Relaxed structures from a DFT study of Te on P's site at the P core of the Lomer edge dislocation in GaP (F-43m)

They can include metastable forms and reference structures, such as a clean host or a free molecule. Learned potentials proposed many of the starting structures, and made any amorphous part.

The defect in the dipole's cell (Ga280P279Te, net moment 1 μB), relaxed in r2SCAN:
560
Lattice="19.1433 -19.3605 -1.9294 19.1434 19.3605 1.9258 0 0 15.4207" pbc="T T T"
Ga 19.171 -17.302 0.001
P 17.371 -15.863 0.003
P 21.185 -15.922 -0.002
Ga 19.656 -11.77 0.002
Ga 23.485 -11.813 -0.001
Ga 15.905 -11.672 0.003
Ga 12.145 -11.509 0.004
P 25.484 -10.469 0.001
P 21.591 -10.389 0
P 10.207 -10.256 0.003
P 14.075 -10.262 0.003
P 17.817 -10.339 0.002
Ga 8.296 -6.415 0.002
Ga 12.118 -6.415 0.001
Ga 15.869 -6.311 0.001
Ga 19.587 -6.223 -0.001
Ga 23.441 -6.211 -0.001
Ga 27.367 -6.115 -0.006
Ga 31.335 -6.116 -0.006
P 10.207 -5.16 0.001
P 6.461 -5.024 0.001
P 13.954 -5.025 0.001
P 17.654 -4.841 0
P 21.463 -4.827 -0.001
P 25.345 -4.77 0.002
P 33.357 -4.77 0.002
P 29.351 -4.642 0.005
Ga 8.997 -1.19 0
Ga 11.418 -1.19 0.001
Ga 5.328 -0.791 0.001
Ga 15.087 -0.791 -0.001
Ga 1.474 -0.714 0.002
Ga 18.94 -0.714 0
Ga 22.824 -0.668 0.001
Ga 35.879 -0.668 0
Ga 26.753 -0.549 0.023
Ga 31.949 -0.549 0.022
P 18.792 -18.647 1.928
Ga 21.395 -14.556 1.925
Ga 17.588 -14.502 1.928
P 23.403 -13.208 1.924
P 19.546 -13.137 1.927
P 15.835 -12.996 1.93
Ga 10.208 -8.965 1.93
Ga 14.067 -8.968 1.93
Ga 17.821 -8.998 1.928
Ga 21.595 -8.998 1.927
Ga 25.48 -9.026 1.921
Ga 29.351 -9.032 1.918
P 8.274 -7.705 1.93
P 12.141 -7.704 1.929
P 15.945 -7.626 1.928
P 19.687 -7.591 1.927
P 23.527 -7.613 1.926
P 27.416 -7.563 1.915
Ga 10.207 -3.881 1.928
Ga 6.579 -3.717 1.929
Ga 13.836 -3.717 1.928
Ga 17.462 -3.483 1.927
Ga 21.281 -3.452 1.928
Ga 25.219 -3.368 1.933
Ga 33.483 -3.368 1.933
Ga 29.351 -3.218 1.935
P 8.452 -2.428 1.928
P 11.963 -2.428 1.928
P 4.92 -2.129 1.928
P 15.494 -2.128 1.927
P 19.281 -2.065 1.927
P 23.139 -2.032 1.928
P 35.562 -2.032 1.927
P 27.145 -1.921 1.935
P 31.557 -1.921 1.934
Ga 7.86 1.83 1.926
Ga 12.555 1.83 1.926
Ga 3.887 2.012 1.928
Ga 16.528 2.012 1.926
Ga 20.387 2.059 1.928
Ga 24.167 2.125 1.938
Ga 34.535 2.125 1.936
Ga 27.702 2.574 1.935
Ga 31.001 2.574 1.936
P 10.207 2.982 1.925
P 5.991 3.329 1.926
P 14.424 3.328 1.925
P 18.373 3.438 1.926
P 22.187 3.497 1.931
P 25.758 3.77 1.932
P 32.944 3.77 1.932
P 29.351 4.121 1.934
Ga 8.267 7.411 1.924
Ga 12.148 7.411 1.923
Ga 16.073 7.547 1.928
Ga 19.903 7.59 1.93
Ga 23.654 7.688 1.93
Ga 27.414 7.852 1.93
P 10.208 8.881 1.922
P 14.075 8.891 1.93
P 17.968 8.971 1.929
P 21.742 9.022 1.929
P 25.483 9.098 1.929
Ga 23.69 13.049 1.928
Ga 16.118 13.149 1.928
Ga 19.971 13.138 1.927
P 18.095 14.533 1.927
P 21.905 14.52 1.927
Ga 23.489 -11.81 3.848
P 25.487 -10.465 3.843
Ga 27.375 -6.127 3.845
Ga 31.327 -6.127 3.845
P 29.351 -4.66 3.838
Ga 14.079 10.334 3.849
P 12.143 11.798 3.844
Ga 19.177 -17.299 3.853
P 17.378 -15.86 3.854
P 21.189 -15.921 3.852
Ga 19.656 -11.77 3.854
Ga 15.906 -11.672 3.857
Ga 12.146 -11.508 3.859
P 21.592 -10.389 3.852
P 10.207 -10.256 3.858
P 14.076 -10.262 3.857
P 17.818 -10.338 3.855
Ga 8.296 -6.415 3.857
Ga 12.119 -6.415 3.857
Ga 15.869 -6.311 3.856
Ga 19.589 -6.222 3.855
Ga 23.447 -6.208 3.854
P 10.207 -5.16 3.856
P 6.461 -5.024 3.856
P 13.954 -5.024 3.856
P 17.654 -4.841 3.855
P 21.465 -4.828 3.855
P 25.351 -4.77 3.856
P 33.351 -4.771 3.855
Ga 8.997 -1.19 3.855
Ga 11.418 -1.19 3.855
Ga 5.327 -0.792 3.855
Ga 15.087 -0.791 3.854
Ga 1.473 -0.714 3.857
Ga 18.942 -0.714 3.855
Ga 22.827 -0.668 3.857
Ga 35.875 -0.668 3.856
Ga 26.777 -0.578 3.871
Ga 31.925 -0.578 3.871
P 7.427 0.515 3.854
P 12.987 0.515 3.853
P 3.523 0.665 3.856
P 16.892 0.666 3.854
P 20.766 0.713 3.855
P 24.65 0.789 3.862
P 34.052 0.789 3.86
P 28.23 1.29 3.861
P 30.472 1.29 3.862
Ga 10.208 4.448 3.851
Ga 6.152 4.712 3.852
Ga 14.264 4.712 3.852
Ga 18.163 4.804 3.853
Ga 21.971 4.858 3.856
Ga 25.662 5.091 3.86
Ga 33.041 5.091 3.86
Ga 29.351 5.365 3.862
P 8.248 5.967 3.85
P 12.167 5.967 3.85
P 16.155 6.152 3.852
P 20.013 6.223 3.855
P 23.724 6.364 3.857
P 27.419 6.57 3.858
P 31.283 6.571 3.858
Ga 17.963 10.362 3.855
Ga 21.738 10.363 3.855
Ga 25.492 10.392 3.856
P 16.031 11.747 3.855
P 23.613 11.735 3.855
P 19.871 11.769 3.855
Ga 18.277 15.908 3.857
Ga 22.096 15.877 3.855
P 20.277 17.296 3.855
P 18.807 -18.643 5.781
Ga 21.397 -14.555 5.779
Ga 17.589 -14.502 5.782
P 23.404 -13.207 5.775
P 19.547 -13.137 5.781
P 15.836 -12.997 5.785
Ga 10.208 -8.966 5.785
Ga 14.066 -8.969 5.784
Ga 17.82 -8.999 5.783
Ga 21.594 -8.999 5.78
Ga 25.476 -9.034 5.766
Ga 29.351 -9.033 5.77
P 8.274 -7.705 5.784
P 12.141 -7.705 5.784
P 15.944 -7.627 5.783
P 19.685 -7.593 5.781
P 23.525 -7.616 5.779
P 27.404 -7.579 5.763
Ga 10.207 -3.881 5.783
Ga 6.579 -3.717 5.783
Ga 13.836 -3.717 5.783
Ga 17.46 -3.483 5.782
Ga 21.279 -3.452 5.783
Ga 25.219 -3.369 5.785
Ga 33.483 -3.37 5.785
Ga 29.351 -3.244 5.769
P 8.452 -2.428 5.782
P 11.963 -2.428 5.783
P 4.922 -2.128 5.783
P 15.492 -2.128 5.782
P 19.278 -2.064 5.783
P 23.136 -2.032 5.784
P 35.566 -2.032 5.783
P 27.143 -1.925 5.801
P 31.559 -1.924 5.801
Ga 7.862 1.831 5.78
Ga 12.553 1.831 5.78
Ga 3.891 2.013 5.782
Ga 16.524 2.013 5.78
Ga 20.382 2.061 5.78
Ga 24.157 2.131 5.78
Ga 34.546 2.132 5.779
Ga 27.702 2.567 5.794
Ga 31.001 2.567 5.794
P 10.207 2.983 5.779
P 5.993 3.33 5.78
P 14.421 3.329 5.779
P 18.37 3.439 5.78
P 22.181 3.5 5.782
P 25.759 3.767 5.786
P 32.944 3.767 5.785
P 29.351 4.115 5.788
Ga 8.268 7.414 5.776
Ga 12.147 7.414 5.776
Ga 16.07 7.55 5.776
Ga 19.903 7.59 5.782
Ga 23.652 7.689 5.784
Ga 27.413 7.852 5.785
P 10.207 8.881 5.774
P 14.071 8.895 5.772
P 17.966 8.971 5.781
P 21.74 9.022 5.782
P 25.482 9.098 5.784
Ga 23.689 13.049 5.783
Ga 19.97 13.138 5.783
Ga 16.112 13.152 5.783
P 18.094 14.533 5.783
P 21.904 14.519 5.783
Ga 19.18 -17.298 7.71
P 17.381 -15.858 7.711
P 21.191 -15.919 7.708
Ga 19.655 -11.771 7.709
Ga 23.484 -11.815 7.702
Ga 15.906 -11.672 7.712
Ga 12.145 -11.509 7.713
P 25.482 -10.472 7.692
P 21.59 -10.39 7.706
P 10.207 -10.257 7.713
P 14.076 -10.262 7.712
P 17.817 -10.339 7.71
Ga 8.297 -6.416 7.712
Ga 12.118 -6.416 7.711
Ga 15.867 -6.312 7.71
Ga 19.584 -6.224 7.708
Ga 23.442 -6.209 7.705
Ga 27.372 -6.131 7.679
Ga 31.331 -6.132 7.679
P 10.207 -5.16 7.711
P 6.463 -5.025 7.711
P 13.952 -5.025 7.711
P 17.65 -4.841 7.71
P 21.458 -4.829 7.71
P 25.342 -4.771 7.712
P 33.36 -4.771 7.711
P 29.351 -4.716 7.65
Ga 8.998 -1.19 7.71
Ga 11.417 -1.19 7.71
Ga 5.333 -0.79 7.71
Ga 15.081 -0.79 7.708
Ga 1.485 -0.712 7.71
Ga 18.93 -0.712 7.708
Ga 22.803 -0.664 7.706
Ga 35.899 -0.664 7.705
Ga 26.71 -0.549 7.717
Ga 31.993 -0.548 7.716
P 7.431 0.517 7.709
P 12.984 0.517 7.708
P 3.531 0.668 7.71
P 16.884 0.668 7.708
P 20.751 0.718 7.709
P 24.614 0.808 7.706
P 34.088 0.808 7.705
P 28.228 1.278 7.716
P 30.475 1.279 7.717
Ga 10.207 4.449 7.705
Ga 6.152 4.713 7.707
Ga 14.263 4.713 7.706
Ga 18.162 4.806 7.707
Ga 21.97 4.858 7.71
Ga 25.66 5.089 7.712
Ga 33.042 5.089 7.712
Ga 29.351 5.363 7.713
P 8.248 5.968 7.704
P 12.166 5.968 7.704
P 16.154 6.153 7.704
P 20.012 6.223 7.709
P 23.723 6.363 7.711
P 27.419 6.569 7.712
P 31.284 6.569 7.712
Ga 14.083 10.326 7.695
Ga 17.965 10.361 7.708
Ga 21.739 10.361 7.71
Ga 25.492 10.391 7.711
P 16.033 11.744 7.708
P 23.614 11.734 7.71
P 12.154 11.781 7.692
P 19.873 11.767 7.709
Ga 18.28 15.908 7.711
Ga 22.098 15.877 7.71
P 20.28 17.296 7.711
Ga 29.351 -2.839 9.217
P 18.806 -18.643 9.639
Ga 21.397 -14.554 9.636
Ga 17.59 -14.501 9.64
P 23.405 -13.205 9.633
P 19.547 -13.136 9.638
P 15.836 -12.997 9.64
Ga 25.459 -9.053 9.617
Ga 10.208 -8.966 9.64
Ga 14.065 -8.97 9.639
Ga 17.817 -9 9.638
Ga 21.588 -9.002 9.634
P 8.275 -7.706 9.64
P 12.14 -7.705 9.639
P 15.943 -7.627 9.639
P 19.682 -7.593 9.637
P 23.519 -7.618 9.633
P 27.393 -7.601 9.597
Ga 10.207 -3.882 9.638
Ga 6.584 -3.718 9.639
Ga 13.831 -3.718 9.638
Ga 17.444 -3.484 9.637
Ga 21.241 -3.45 9.634
Ga 25.147 -3.352 9.629
Ga 33.554 -3.353 9.629
P 8.454 -2.427 9.638
P 11.96 -2.428 9.638
P 4.932 -2.126 9.638
P 15.483 -2.126 9.637
P 19.254 -2.06 9.638
P 23.082 -2.027 9.634
P 35.62 -2.027 9.633
P 26.996 -1.87 9.65
P 31.706 -1.87 9.648
Ga 7.863 1.832 9.636
Ga 12.552 1.832 9.636
Ga 3.893 2.014 9.638
Ga 16.523 2.014 9.636
Ga 20.379 2.062 9.637
Ga 24.154 2.136 9.641
Ga 34.549 2.136 9.639
Ga 27.703 2.567 9.639
Ga 31 2.568 9.639
P 10.207 2.985 9.634
P 5.994 3.331 9.635
P 14.421 3.33 9.635
P 18.367 3.441 9.636
P 22.178 3.502 9.639
P 25.759 3.767 9.64
P 32.944 3.767 9.64
P 29.351 4.117 9.64
Ga 8.267 7.411 9.631
Ga 12.148 7.411 9.631
Ga 16.074 7.546 9.63
Ga 19.904 7.589 9.637
Ga 23.653 7.688 9.639
Ga 27.413 7.851 9.639
P 10.208 8.879 9.628
P 14.077 8.888 9.621
P 17.969 8.97 9.635
P 21.741 9.022 9.637
P 25.483 9.098 9.638
Ga 23.691 13.048 9.637
Ga 19.974 13.136 9.636
Ga 16.117 13.151 9.635
P 18.101 14.532 9.638
P 21.908 14.519 9.638
Ga 27.178 -6.259 11.545
Ga 31.523 -6.259 11.545
Te 29.351 -4.574 11.456
Ga 14.1 10.307 11.546
P 12.166 11.759 11.526
Ga 19.178 -17.299 11.567
P 17.383 -15.853 11.573
P 21.19 -15.92 11.565
Ga 19.654 -11.771 11.566
Ga 23.486 -11.812 11.562
Ga 15.906 -11.673 11.568
Ga 12.145 -11.51 11.569
P 25.485 -10.466 11.559
P 21.59 -10.39 11.564
P 10.207 -10.257 11.568
P 14.076 -10.263 11.567
P 17.817 -10.339 11.566
Ga 8.298 -6.416 11.567
Ga 12.117 -6.416 11.567
Ga 15.862 -6.313 11.567
Ga 19.572 -6.226 11.566
Ga 23.403 -6.216 11.564
P 10.207 -5.16 11.566
P 6.465 -5.024 11.567
P 13.95 -5.025 11.566
P 17.643 -4.84 11.565
P 21.438 -4.826 11.563
P 25.291 -4.768 11.559
P 33.411 -4.769 11.559
Ga 8.998 -1.19 11.566
Ga 11.417 -1.19 11.566
Ga 5.333 -0.79 11.566
Ga 15.082 -0.79 11.565
Ga 1.485 -0.711 11.568
Ga 18.93 -0.711 11.566
Ga 22.808 -0.662 11.564
Ga 35.895 -0.661 11.563
Ga 26.707 -0.539 11.566
Ga 31.994 -0.539 11.565
P 7.431 0.517 11.565
P 12.984 0.517 11.564
P 3.531 0.669 11.567
P 16.884 0.669 11.565
P 20.753 0.717 11.566
P 24.61 0.819 11.581
P 34.093 0.82 11.58
P 28.228 1.284 11.567
P 30.475 1.285 11.567
Ga 10.208 4.449 11.562
Ga 6.151 4.712 11.563
Ga 14.264 4.712 11.563
Ga 18.161 4.806 11.565
Ga 21.969 4.859 11.568
Ga 25.66 5.089 11.567
Ga 33.042 5.089 11.567
Ga 29.351 5.363 11.567
P 8.247 5.967 11.56
P 12.168 5.967 11.56
P 16.153 6.155 11.562
P 20.011 6.224 11.566
P 23.723 6.364 11.567
P 27.419 6.569 11.567
P 31.284 6.569 11.567
Ga 10.208 10.309 11.563
Ga 17.97 10.358 11.563
Ga 21.741 10.36 11.565
Ga 25.493 10.39 11.566
P 16.04 11.742 11.562
P 23.616 11.734 11.565
P 19.877 11.767 11.565
Ga 18.317 15.91 11.562
Ga 22.114 15.876 11.564
P 20.304 17.3 11.565
P 18.794 -18.647 13.493
Ga 21.396 -14.554 13.493
Ga 17.59 -14.499 13.5
P 23.405 -13.205 13.491
P 19.548 -13.135 13.496
P 15.835 -12.996 13.496
Ga 10.207 -8.966 13.496
Ga 14.065 -8.97 13.495
Ga 17.817 -9 13.495
Ga 21.588 -9.003 13.493
Ga 25.461 -9.049 13.497
P 8.275 -7.706 13.495
P 12.14 -7.705 13.495
P 15.943 -7.627 13.494
P 19.682 -7.593 13.493
P 23.518 -7.618 13.492
P 27.397 -7.59 13.505
Ga 10.207 -3.881 13.494
Ga 6.58 -3.717 13.494
Ga 13.835 -3.717 13.494
Ga 17.459 -3.483 13.493
Ga 21.276 -3.451 13.493
Ga 25.213 -3.373 13.5
Ga 33.49 -3.374 13.5
P 8.452 -2.427 13.493
P 11.963 -2.428 13.494
P 4.923 -2.128 13.494
P 15.492 -2.127 13.492
P 19.277 -2.063 13.493
P 23.137 -2.029 13.49
P 35.565 -2.029 13.489
P 27.118 -1.885 13.509
P 31.584 -1.885 13.508
Ga 7.862 1.831 13.492
Ga 12.553 1.831 13.492
Ga 3.891 2.013 13.494
Ga 16.524 2.014 13.493
Ga 20.381 2.062 13.495
Ga 24.148 2.141 13.504
Ga 34.554 2.142 13.502
Ga 27.701 2.571 13.491
Ga 31.001 2.571 13.491
P 10.207 2.984 13.49
P 5.993 3.33 13.492
P 14.422 3.33 13.491
P 18.368 3.441 13.493
P 22.175 3.507 13.501
P 25.757 3.769 13.497
P 32.945 3.77 13.497
P 29.351 4.118 13.496
Ga 8.262 7.407 13.489
Ga 12.153 7.407 13.489
Ga 16.073 7.548 13.491
Ga 19.905 7.589 13.494
Ga 23.653 7.688 13.494
Ga 27.414 7.851 13.495
P 10.208 8.87 13.487
P 14.074 8.894 13.488
P 17.969 8.97 13.492
P 21.742 9.022 13.493
P 25.483 9.098 13.494
Ga 23.696 13.047 13.493
Ga 16.156 13.144 13.493
Ga 19.987 13.134 13.494
P 18.12 14.535 13.491
P 21.915 14.52 13.492
Ga 29.351 -3.04 13.647
P 7.427 0.515 15.42
P 12.987 0.515 15.419
P 3.524 0.666 15.421
P 16.891 0.666 15.419
P 20.765 0.713 15.42
P 24.638 0.8 15.429
P 34.065 0.8 15.427
P 28.23 1.298 15.426
P 30.472 1.298 15.426
Ga 10.207 4.448 15.418
Ga 6.15 4.712 15.42
Ga 14.265 4.712 15.419
Ga 18.163 4.806 15.421
Ga 21.969 4.861 15.428
Ga 25.661 5.091 15.424
Ga 33.041 5.091 15.424
Ga 29.351 5.363 15.424
P 8.247 5.966 15.418
P 12.168 5.966 15.418
P 16.154 6.155 15.419
P 20.011 6.225 15.424
P 23.723 6.364 15.423
P 27.419 6.57 15.424
P 31.283 6.571 15.423
Ga 10.208 10.312 15.407
Ga 14.098 10.312 15.426
Ga 17.971 10.357 15.422
Ga 21.742 10.36 15.422
Ga 25.494 10.39 15.422
P 16.041 11.742 15.421
P 23.616 11.733 15.421
P 12.162 11.77 15.434
P 19.877 11.767 15.421
Ga 18.282 15.909 15.421
Ga 22.099 15.877 15.421
P 20.281 17.297 15.42
